| Crystal | Space group | Functional | Result |
|---|---|---|---|
| K3MnO3 | P21/c | r2SCAN | average manganese spin moment with its induced spin polarisation included 3.95 Bohr magnetons |
| YFe₂O₄ | C2/m, monoclinic | r2SCAN | average iron spin moment with its induced spin polarisation included 4.37 Bohr magnetons |
| CsMnI3 | P63/mmc | r2SCAN+U+rVV10 | average manganese spin moment with its induced spin polarisation included 5 Bohr magnetons |
| cobalt sulfate (CoSO₄) | P3₁21, trigonal | r2SCAN+U | average cobalt spin moment with its induced spin polarisation included 3 Bohr magnetons |